Calculated properties

formula & method & heat of formation [eV atom⁻¹] \\
\hline
cubic antiperovskite K$_3$AuO & r²SCAN+rVV10 & -0.81 \\